First-principles data

1. bare Cu(111), reaction HBpin → C6H12BO2* + H* (by C-H scission; HBpin = pinacolborane), 0.88 nm² cell: r2SCAN+rVV10 q_Bader of the reacting Cu atom at the transition state 0.17 e, q_Bader of the reacting C atom at the transition state -0.18 e, q_Bader of the reacting H atom at the transition state -0.11 e